Bi$_2$Al$_3$P$_3$S$_3$ (Pmm2, orthorhombic) was studied in HSE06, where its calculated E$_g$ equals 0.34 eV.

Within optB88-vdW, V$_3$Te$_2$Se$_4$ (Cm, monoclinic) is found to have a calculated E$_g$ of 0.00 eV.

CaAu$_2$SiSe$_4$ (I222, orthorhombic) was studied in HSE06, where its calculated E$_g$ equals 2.26 eV.

rutile vanadium(IV) oxide (P4$_2$/mnm, tetragonal) (+3.38% [110]/[001] shear strain) was studied in r2SCAN, where its calculated E$_g$ equals 0.00 eV. As measured, unstrained VO2 (P21/c) has a band gap of 0.6 eV (298 K).